Calculations on Pd3PtAl8 (Pm-3m) with PET-OMAD-S (machine-learned potential) yield a transverse speed of sound in a polycrystal of 2.753 km/s and an elastic Debye temperature of 357.6 K.

Calculations on YInO3 (Pna21) with AM05 yield a mean electron mass of 0.38 m_e.